| Crystal | System | Theory | Remark | Average distance from As to its nearest neighbors [Å] | Distance of As from the ideal lattice position [Å] | Average first-nearest-neighbor (1NN) distance at the host site prior to substitution [Å] |
|---|---|---|---|---|---|---|
| As-doped CdTe (F-43m, 2.3×10²⁰ cm⁻³, 1.56% of Te sites substituted) | charge-neutral periodic doping, cell fixed to the undoped r2SCAN+rVV10 lattice, dopant site symmetry -43m | r2SCAN meta-GGA | not checked against measurements | 2.582 | 0.00 | 2.822 |